At the scalar-relativistic ωB97M-V level, a pair of neutral H and Cl atoms in vacuum (ΔE = E_pair − ΣE_atom, lowest electronic state identified) (remark: not checked against measurements) shows an interatomic potential energy U(r) at r = 0.05 Å of 3523.4 eV, an interatomic potential energy U(r) at r = 0.07 Å of 2260.3 eV, an interatomic potential energy U(r) at r = 0.1 Å of 1354.0 eV, an interatomic potential energy U(r) at r = 0.125 Å of 955.1 eV, an interatomic potential energy U(r) at r = 0.15 Å of 706.1 eV and an interatomic potential energy U(r) at r = 0.2 Å of 427.6 eV.
According to scalar-relativistic CCSD(T), a pair of neutral Si and Rb atoms in vacuum (ΔE = E_pair − ΣE_atom, lowest electronic state identified) (remark: not checked against measurements) has an interatomic potential energy U(r) at r = 2.2 Å of 1.536 eV, an interatomic potential energy U(r) at r = 2.4 Å of 0.124 eV and an interatomic potential energy U(r) at r = 2.6 Å of -0.735 eV.
According to scalar-relativistic Hartree-Fock, a pair of neutral Sr and Lu atoms in vacuum (ΔE = E_pair − ΣE_atom, lowest electronic state identified) (remark: not checked against measurements) has an interatomic potential energy U(r) at r = 2.4 Å of 2.379 eV, an interatomic potential energy U(r) at r = 2.6 Å of 1.175 eV, an interatomic potential energy U(r) at r = 2.8 Å of 0.412 eV and an interatomic potential energy U(r) at r = 3 Å of -0.035 eV.
At the scalar-relativistic LDA level, a pair of neutral Mn and Kr atoms in vacuum (ΔE = E_pair − ΣE_atom, lowest electronic state identified) (remark: not checked against measurements) shows an interatomic potential energy U(r) at r = 0.25 Å of 9348.0 eV, an interatomic potential energy U(r) at r = 0.3 Å of 6152.3 eV, an interatomic potential energy U(r) at r = 0.35 Å of 4173.0 eV, an interatomic potential energy U(r) at r = 0.4 Å of 2842.7 eV, an interatomic potential energy U(r) at r = 0.45 Å of 2008.4 eV and an interatomic potential energy U(r) at r = 0.5 Å of 1469.0 eV.
At the scalar-relativistic CCSD(T) level, a pair of neutral F and I atoms in vacuum (ΔE = E_pair − ΣE_atom, lowest electronic state identified) (remark: not checked against measurements) shows an interatomic potential energy U(r) at r = 0.5 Å of 937.7 eV, an interatomic potential energy U(r) at r = 0.6 Å of 534.2 eV, an interatomic potential energy U(r) at r = 0.7 Å of 325.5 eV, an interatomic potential energy U(r) at r = 0.8 Å of 204.6 eV, an interatomic potential energy U(r) at r = 0.9 Å of 126.2 eV and an interatomic potential energy U(r) at r = 1 Å of 75.26 eV.
According to scalar-relativistic CCSD(T), a pair of neutral Cl and Pt atoms in vacuum (ΔE = E_pair − ΣE_atom, lowest electronic state identified) (remark: not checked against measurements; lacks spin-orbit coupling, which matters here) has an interatomic potential energy U(r) at r = 1.6 Å of 4.008 eV, an interatomic potential energy U(r) at r = 1.8 Å of -1.294 eV and an interatomic potential energy U(r) at r = 2 Å of -3.007 eV.
At the scalar-relativistic PBE0 level, a pair of neutral Ti and Ni atoms in vacuum (ΔE = E_pair − ΣE_atom, lowest electronic state identified) (remark: not checked against measurements) shows an interatomic potential energy U(r) at r = 1.8 Å of -1.029 eV.
At the scalar-relativistic LDA level, an isolated pair of neutral O and Y atoms (lowest electronic state found, relative to the separate atoms) (remark: not checked against measurements) shows an interatomic potential energy U(r) at r = 1 Å of 36.31 eV, an interatomic potential energy U(r) at r = 1.1 Å of 17.96 eV, an interatomic potential energy U(r) at r = 1.2 Å of 6.952 eV, an interatomic potential energy U(r) at r = 1.3 Å of 0.116 eV, an interatomic potential energy U(r) at r = 1.4 Å of -4.174 eV and an interatomic potential energy U(r) at r = 1.5 Å of -6.784 eV.
According to scalar-relativistic PBE0, an isolated pair of neutral Sn and Hg atoms (lowest electronic state found, relative to the separate atoms) (remark: not checked against measurements) has an interatomic potential energy U(r) at r = 2.6 Å of -0.386 eV.
According to scalar-relativistic r2SCAN, a pair of neutral H and C atoms in vacuum (ΔE = E_pair − ΣE_atom, lowest electronic state identified) (remark: not checked against measurements) has an interatomic potential energy U(r) at r = 0.25 Å of 128.6 eV, an interatomic potential energy U(r) at r = 0.3 Å of 89.52 eV, an interatomic potential energy U(r) at r = 0.35 Å of 63.01 eV, an interatomic potential energy U(r) at r = 0.4 Å of 44.41 eV, an interatomic potential energy U(r) at r = 0.45 Å of 31.12 eV and an interatomic potential energy U(r) at r = 0.5 Å of 21.49 eV.
At the scalar-relativistic ωB97M-V level, an isolated pair of neutral Pb and Bi atoms (lowest electronic state found, relative to the separate atoms) (remark: not checked against measurements; lacks spin-orbit coupling, which matters here) shows an interatomic potential energy U(r) at r = 2 Å of 4.727 eV, an interatomic potential energy U(r) at r = 2.2 Å of 0.616 eV, an interatomic potential energy U(r) at r = 2.4 Å of -1.012 eV and an interatomic potential energy U(r) at r = 2.6 Å of -1.764 eV.
At the scalar-relativistic ωB97M-V level, a pair of neutral S and Y atoms in vacuum (ΔE = E_pair − ΣE_atom, lowest electronic state identified) (remark: not checked against measurements) shows an interatomic potential energy U(r) at r = 1.1 Å of 78.22 eV, an interatomic potential energy U(r) at r = 1.2 Å of 50.98 eV, an interatomic potential energy U(r) at r = 1.3 Å of 33.28 eV, an interatomic potential energy U(r) at r = 1.4 Å of 21.03 eV, an interatomic potential energy U(r) at r = 1.5 Å of 12.53 eV and an interatomic potential energy U(r) at r = 1.6 Å of 6.439 eV.